Calculated properties

| crystal | case | functional | remark | quadrupole coupling C_Q of ¹⁷O [MHz] | field-gradient asymmetry η |
|---|---|---|---|---|---|
| underdense amorphous InGaZnO4 of density 4.75 g/cm³ | O atom (bonded to 2 In, 1 Ga and 1 Zn; 3.10 Å from the defect) at an O vacancy (charge 0; the missing O was bonded to 2 In and 1 Zn; nearest metals Zn at 1.6 Å, In at 1.9 Å, In at 2.5 Å, Ga at 3.0 Å and Ga at 3.5 Å) | DFT-r2SCAN | such values missed their lab check; a learned potential made the glass | -2.32 | 0.67 |